cubic MgTi2O4 [Fd-3m, no. 227] (+2% axial strain along [001] at fixed cross-section) was studied in PBEsol, where its electronic DOS in a window of about ±0.4 eV centered on the Fermi energy equals 0.592 states/eV per atom, its strain energy per atom equals 3.256 meV atom⁻¹ and its uniaxial stress (tension positive) equals 4.821 GPa. trigonal Sr2LaFe3O9 [P-3m1, no. 164] was studied in vdW-DF-C09, where its electronic DOS in a window of about ±0.4 eV centered on the Fermi energy equals 0.328 states/eV per atom, its spin polarization near the Fermi level equals -47.38 % and its largest on-site spin moment equals 2.740 μ_B. Experiment gives Sr2LaFe3O9 (phase not stated) an ordered moment of 2.8 μB (for Fe, Fe5+ site, charge-ordered state, approximate, neutron diffraction). monoclinic Cu2Au2Ag [C2/c, no. 15] was studied in r²SCAN+rVV10+SOC, where its electronic DOS in a window of about ±0.4 eV centered on the Fermi energy equals 0.265 states/eV per atom and its excess enthalpy over a mechanical mixture of Immm Au4Ag and Immm Cu4Ag equals -29.82 meV atom⁻¹. Within r2SCAN, orthorhombic ordered Ba0.5Ca0.5Ag2Sn2 [Cmmm, no. 65] is found to have an electronic DOS in a window of about ±0.4 eV centered on the Fermi energy of 0.349 states/eV per atom, a max. Γ phonon freq. (computed cell) of 179.4 1/cm and an excess enthalpy over a mechanical mixture of I4/mmm BaAg2Sn2 and I4/mmm CaAg2Sn2 of 11.95 meV atom⁻¹. tetragonal ZrScRu2Co4C2 [I4/mmm, no. 139] was studied in HSE06, where its electronic DOS in a window of about ±0.4 eV centered on the Fermi energy equals 0.257 states/eV per atom, its spin polarization near the Fermi level equals 29.71 %, its largest on-site spin moment equals 1.306 μ_B and its excess enthalpy over a mechanical mixture of P4/mmm ScRuCo2C and P4/mmm ZrRuCo2C equals -50.08 meV atom⁻¹. tetragonal NbWRu6Si4 [I4/mmm, no. 139] (at 6 gigapascals) was studied in HSE06, where its electronic DOS in a window of about ±0.4 eV centered on the Fermi energy equals 0.339 states/eV per atom. monoclinic Ir2In2Al [C2/m, no. 12] was studied in LDA, where its electronic DOS in a window of about ±0.4 eV centered on the Fermi energy equals 0.335 states/eV per atom. Within LDA, trigonal AlB2P3 [P3m1, no. 156] is found to have an electronic DOS in a window of about ±0.4 eV centered on the Fermi energy of 0.111 states/eV per atom.